DFT results

* schafarzikite-type MgSb2O4, F_O, site 8h at 0.13 0.4 0, in the growth that favours it most: r2SCAN with HSE06 band edges midgap formation energy 0.15 eV
* AgCuO2 [C2/m], Ag vacancy, in equilibrium with the phases into which the crystal would decompose: r2SCAN with HSE06 band edges midgap formation energy 1.13 eV
* O7 Pb1 Ti3 [P2_1/m, #11], O_i, in the growth that favours it most: r2SCAN with HSE06 band edges (remark: further charges may be stable) midgap formation energy 1.91 eV
* ordered ZrSe0.5S1.5 [C2/m, #12], Nb_Zr, site 4i at 0.25 0 0.12, in the growth that favours it most: r2SCAN+rVV10 with HSE06 band edges midgap formation energy 0.52 eV